crystal; system; functional; remark; result
bare RuAl(110); "surface Ru atom (bonded to 6 Al and 4 Ru, and to O of the adsorbate; 0.1 Å above the adsorbate-free surface's top heavy atom) beside intact adsorbed WOCl4, coverage 1.00 per nm²"; PBEsol ΔSCF on r2SCAN+rVV10 geometries; "its lab check passed, but had no case like this; its calibration, in a metal, may not carry over; at best metastable, as a reacted form is lower"; Fermi-referenced Ru 3d5/2 XPS binding energy calibrated to a single measured peak 278.73 eV
Ru(0001), with a quarter layer of O in hcp hollows (2×2); "surface Ru atom (bonded to O and 9 Ru, and to Cl of the adsorbate; 1.1 Å below the adsorbate-free surface's top heavy atom; one of 4 alike) beside reacted SiCl4 (split into Cl2Si (on O and Ru) and 2 × Cl (on Ru)), coverage 0.99 per nm²"; r2SCAN ΔSCF on r2SCAN+rVV10 geometries; "its lab check passed, but had no case like this; other products may be lower"; "Fermi-referenced Ru 3d5/2 XPS binding energy calibrated to a single measured peak 280.11 eV; XPS chemical shift of Ru 3d5/2 from the substrate component 0.12 eV; Ru 3d5/2 core-level shift excluding final-state screening, relative to the same line of the substrate 0.20 eV; core-hole screening contribution to the Ru 3d5/2 BE shift relative to the substrate signal -0.08 eV"